Relaxed structures from a DFT study of H2 adsorbed on fluorinated bixbyite Y2O3(111), with 3.1 bridging F per nm²

They can include metastable forms and reference structures, such as a clean host or a free molecule. Learned potentials proposed many of the starting structures, and made any amorphous part.

A slab (F12H2O66Y48), relaxed in r2SCAN+rVV10 with the first 43 atoms held:
128
Lattice="14.9658 0 0 -7.4829 12.9608 0 0 0 26" pbc="T T F"
F 4.047 0.017 5.001
F 12.923 3.493 5
F 5.474 9.456 5.006
F 0.049 6.609 5.212
F -1.782 9.61 5.212
F 1.732 9.696 5.212
O 3.622 6.319 5.573
O -3.82 6.661 5.574
O 0.197 12.935 5.573
O 10.936 0.109 5.799
O 9.258 3.16 5.781
O 2.113 3.43 5.799
O 5.593 3.358 5.781
O 7.597 6.435 5.781
O 9.4 9.412 5.8
Y -1.974 5.538 6.064
Y 3.67 8.479 6.064
Y -1.698 11.896 6.064
Y 3.773 2.04 6.223
Y 7.346 2.067 6.154
Y 11.31 2.242 6.223
Y 9.499 5.325 6.154
Y 5.602 5.561 6.154
Y 7.366 8.671 6.223
Y 0 8.637 6.348
Y 1.764 5.469 6.401
Y -3.626 8.694 6.401
Y 1.86 11.75 6.401
Y 0.272 2.369 6.498
Y -5.563 11.536 6.499
Y 5.291 12.004 6.497
O 1.866 0.789 6.745
O 13.347 1.215 6.743
O 7.237 10.947 6.746
O 5.519 0.789 7.097
O 11.52 4.381 7.097
O -0.263 4.499 7.071
O 5.409 7.783 7.095
O 3.713 10.479 7.072
O -3.451 10.934 7.072
O -1.658 7.551 7.281
O 1.77 7.746 7.28
O -0.112 10.617 7.281
O 7.583 2.314 8.299
O 5.702 5.232 8.298
O 9.167 5.404 8.299
O 11.041 1.947 8.461
O 3.652 2.421 8.46
O 7.757 8.584 8.459
O 2.037 5.148 8.616
O -4.042 8.619 8.616
O 2.002 12.145 8.618
O 0.251 2.143 8.719
O -5.75 11.669 8.719
O 5.499 12.101 8.718
Y 2.118 0.932 9.098
Y 13.099 1.363 9.097
Y 7.233 10.657 9.097
Y 5.636 1.332 9.188
Y 10.992 4.209 9.188
Y 5.822 7.409 9.187
Y 0.006 4.322 9.302
Y 7.484 4.317 9.346
Y -3.742 10.793 9.299
Y 3.736 10.799 9.299
Y 9.149 1.225 9.456
Y 3.974 4.42 9.452
Y 1.873 7.273 9.509
Y 9.326 7.305 9.454
Y -2.119 7.697 9.506
Y 0.243 10.94 9.509
O -0.245 6.492 9.874
O 1.982 9.5 9.883
O -1.741 9.923 9.881
O 4.03 0.01 9.994
O 12.942 3.481 9.995
O 5.479 9.461 9.994
O 7.212 0.055 10.172
O 11.306 6.214 10.169
O 3.93 6.681 10.169
O 5.793 3.221 10.373
O 9.278 3.4 10.374
O 7.38 6.33 10.372
O 13.192 0.878 11.328
O 1.65 1.094 11.329
O 7.607 10.982 11.329
O 9.561 0.853 11.545
O 0.277 4.151 11.533
O 3.447 4.247 11.538
O 9.441 7.85 11.543
O -4.033 10.649 11.523
O 3.756 11.121 11.524
O 1.629 7.425 11.843
O -1.863 7.833 11.838
O 0.227 10.643 11.843
Y -0.262 6.27 12.108
Y 2.184 9.607 12.11
Y -1.938 10.043 12.108
Y -1.756 3.162 12.203
Y 5.62 9.854 12.202
Y -3.864 12.897 12.201
Y -7.483 12.959 12.257
Y 3.654 6.391 12.402
Y -3.773 6.6 12.399
Y 0.119 12.915 12.404
Y 9.366 3.066 12.524
Y 5.462 3.31 12.523
Y 7.624 6.572 12.523
Y 9.175 9.713 12.55
Y 11.308 0.151 12.55
Y 1.969 3.089 12.553
O -2.106 5.205 12.805
O 4.021 8.537 12.81
O -1.925 12.169 12.808
O 7.366 2.188 12.887
O 9.381 5.278 12.886
O 5.704 5.48 12.884
O 3.811 1.961 13.057
O 11.361 2.311 13.059
O 7.28 8.678 13.059
F -0.053 2.031 13.399
F 5.749 11.895 13.399
F -5.696 11.988 13.4
F 2.038 5.151 13.627
F -3.989 8.66 13.592
F 2.014 12.077 13.591
H 0.373 6.724 14.673
H -0.356 6.89 14.719

A slab (F12H2O66Y48), relaxed in r2SCAN+rVV10 with the first 43 atoms held:
128
Lattice="14.9658 0 0 -7.4829 12.9608 0 0 0 26" pbc="T T F"
F 4.047 0.017 5.001
F 12.923 3.493 5
F 5.474 9.456 5.006
F 0.049 6.609 5.212
F -1.782 9.61 5.212
F 1.732 9.696 5.212
O 3.622 6.319 5.573
O -3.82 6.661 5.574
O 0.197 12.935 5.573
O 10.936 0.109 5.799
O 9.258 3.16 5.781
O 2.113 3.43 5.799
O 5.593 3.358 5.781
O 7.597 6.435 5.781
O 9.4 9.412 5.8
Y -1.974 5.538 6.064
Y 3.67 8.479 6.064
Y -1.698 11.896 6.064
Y 3.773 2.04 6.223
Y 7.346 2.067 6.154
Y 11.31 2.242 6.223
Y 9.499 5.325 6.154
Y 5.602 5.561 6.154
Y 7.366 8.671 6.223
Y 0 8.637 6.348
Y 1.764 5.469 6.401
Y -3.626 8.694 6.401
Y 1.86 11.75 6.401
Y 0.272 2.369 6.498
Y -5.563 11.536 6.499
Y 5.291 12.004 6.497
O 1.866 0.789 6.745
O 13.347 1.215 6.743
O 7.237 10.947 6.746
O 5.519 0.789 7.097
O 11.52 4.381 7.097
O -0.263 4.499 7.071
O 5.409 7.783 7.095
O 3.713 10.479 7.072
O -3.451 10.934 7.072
O -1.658 7.551 7.281
O 1.77 7.746 7.28
O -0.112 10.617 7.281
O 7.581 2.316 8.299
O 5.697 5.232 8.299
O 9.164 5.402 8.298
O 11.04 1.947 8.459
O 3.651 2.421 8.461
O 7.755 8.583 8.459
O 2.035 5.15 8.617
O -4.041 8.618 8.617
O 2.004 12.148 8.616
O 0.25 2.143 8.719
O -5.749 11.667 8.72
O 5.5 12.101 8.718
Y 2.118 0.931 9.098
Y 13.098 1.363 9.097
Y 7.233 10.657 9.098
Y 5.635 1.333 9.188
Y 10.99 4.21 9.187
Y 5.82 7.41 9.187
Y 0.002 4.321 9.299
Y 7.481 4.317 9.346
Y -3.74 10.79 9.303
Y 3.737 10.801 9.298
Y 9.148 1.227 9.454
Y 3.971 4.421 9.456
Y 1.871 7.276 9.509
Y 9.326 7.304 9.452
Y -2.119 7.698 9.51
Y 0.245 10.943 9.506
O -0.245 6.489 9.883
O 1.983 9.503 9.88
O -1.736 9.922 9.875
O 4.029 0.007 9.996
O 12.939 3.48 9.994
O 5.478 9.462 9.994
O 7.213 0.059 10.169
O 11.305 6.212 10.169
O 3.926 6.683 10.172
O 5.789 3.222 10.374
O 9.276 3.4 10.372
O 7.376 6.329 10.372
O 13.192 0.877 11.328
O 1.649 1.093 11.329
O 7.607 10.981 11.329
O 9.563 0.856 11.542
O 0.272 4.143 11.523
O 3.443 4.25 11.545
O 9.438 7.848 11.538
O -4.024 10.64 11.534
O 3.758 11.125 11.522
O 1.622 7.438 11.842
O -1.865 7.834 11.845
O 0.235 10.655 11.838
Y -0.254 6.262 12.11
Y 2.186 9.613 12.108
Y -1.918 10.05 12.109
Y -1.758 3.162 12.201
Y 5.62 9.854 12.201
Y -3.864 12.896 12.204
Y 7.483 12.957 12.257
Y 3.645 6.396 12.403
Y -3.774 6.596 12.402
Y 0.122 12.925 12.399
Y 11.309 0.154 12.55
Y 9.365 3.068 12.523
Y 5.457 3.312 12.524
Y 7.62 6.572 12.522
Y 1.962 3.088 12.55
Y 9.175 9.706 12.553
O -2.099 5.205 12.809
O 4.02 8.539 12.808
O -1.92 12.179 12.805
O 7.366 2.194 12.886
O 9.378 5.277 12.883
O 5.696 5.482 12.886
O 3.805 1.962 13.059
O 11.36 2.312 13.059
O 7.277 8.676 13.057
F -0.054 2.03 13.399
F 5.749 11.895 13.399
F -5.696 11.986 13.4
F 1.97 5.174 13.59
F -4.045 8.611 13.63
F 2.014 12.082 13.592
H -1.878 9.273 14.669
H -1.362 9.813 14.73

A slab (F12H2O66Y48), relaxed in r2SCAN+rVV10 with the first 43 atoms held:
128
Lattice="14.9658 0 0 -7.4829 12.9608 0 0 0 26" pbc="T T F"
F 4.047 0.017 5.001
F 12.923 3.493 5
F 5.474 9.456 5.006
F 0.049 6.609 5.212
F -1.782 9.61 5.212
F 1.732 9.696 5.212
O 3.622 6.319 5.573
O -3.82 6.661 5.574
O 0.197 12.935 5.573
O 10.936 0.109 5.799
O 9.258 3.16 5.781
O 2.113 3.43 5.799
O 5.593 3.358 5.781
O 7.597 6.435 5.781
O 9.4 9.412 5.8
Y -1.974 5.538 6.064
Y 3.67 8.479 6.064
Y -1.698 11.896 6.064
Y 3.773 2.04 6.223
Y 7.346 2.067 6.154
Y 11.31 2.242 6.223
Y 9.499 5.325 6.154
Y 5.602 5.561 6.154
Y 7.366 8.671 6.223
Y 0 8.637 6.348
Y 1.764 5.469 6.401
Y -3.626 8.694 6.401
Y 1.86 11.75 6.401
Y 0.272 2.369 6.498
Y -5.563 11.536 6.499
Y 5.291 12.004 6.497
O 1.866 0.789 6.745
O 13.347 1.215 6.743
O 7.237 10.947 6.746
O 5.519 0.789 7.097
O 11.52 4.381 7.097
O -0.263 4.499 7.071
O 5.409 7.783 7.095
O 3.713 10.479 7.072
O -3.451 10.934 7.072
O -1.658 7.551 7.281
O 1.77 7.746 7.28
O -0.112 10.617 7.281
O 7.585 2.312 8.302
O 5.699 5.232 8.3
O 9.166 5.402 8.3
O 11.038 1.945 8.463
O 3.652 2.424 8.461
O 7.759 8.581 8.459
O 2.038 5.153 8.617
O -4.041 8.615 8.616
O 2 12.147 8.618
O 0.25 2.142 8.718
O -5.75 11.67 8.717
O 5.501 12.102 8.717
Y 2.118 0.932 9.096
Y 13.097 1.362 9.097
Y 7.234 10.656 9.095
Y 5.634 1.335 9.188
Y 10.989 4.206 9.187
Y 5.824 7.409 9.186
Y 0.005 4.323 9.297
Y 7.482 4.316 9.346
Y -3.742 10.792 9.297
Y 3.736 10.801 9.298
Y 9.147 1.222 9.466
Y 3.971 4.424 9.459
Y 1.874 7.284 9.513
Y 9.329 7.303 9.457
Y -2.115 7.693 9.509
Y 0.238 10.938 9.509
O -0.237 6.489 9.882
O 1.983 9.511 9.886
O -1.747 9.917 9.879
O 4.03 0.011 9.994
O 12.94 3.48 9.991
O 5.481 9.46 9.99
O 7.209 0.056 10.175
O 11.308 6.209 10.172
O 3.929 6.686 10.174
O 5.79 3.223 10.376
O 9.275 3.396 10.376
O 7.381 6.329 10.374
O 13.188 0.876 11.332
O 1.649 1.096 11.328
O 7.613 10.98 11.324
O 0.273 4.137 11.517
O 3.443 4.256 11.55
O 9.448 7.845 11.548
O -4.038 10.653 11.517
O 3.773 11.131 11.515
O 9.555 0.846 11.564
O 1.626 7.451 11.843
O -1.851 7.823 11.838
O 0.208 10.64 11.83
Y -0.237 6.258 12.113
Y 2.183 9.641 12.122
Y -1.949 10.032 12.111
Y -1.757 3.163 12.196
Y 5.624 9.852 12.196
Y -3.865 12.899 12.201
Y 7.484 12.956 12.254
Y 3.643 6.408 12.403
Y -3.76 6.596 12.401
Y 0.107 12.905 12.4
Y 1.961 3.089 12.548
Y 9.359 3.065 12.525
Y 5.457 3.316 12.526
Y 7.626 6.571 12.525
Y 9.178 9.713 12.547
Y 11.313 0.147 12.561
O -2.09 5.204 12.812
O 4.018 8.55 12.812
O -1.933 12.162 12.814
O 7.36 2.185 12.891
O 9.384 5.277 12.889
O 5.697 5.487 12.889
O 3.805 1.965 13.058
O 11.358 2.32 13.055
O 7.284 8.676 13.057
F -0.057 2.029 13.399
F 5.765 11.88 13.394
F -5.696 11.989 13.399
F 2.01 11.969 13.544
F 1.942 5.187 13.577
F -3.96 8.681 13.575
H 11.531 0.832 15.101
H 11.472 0.109 15.287
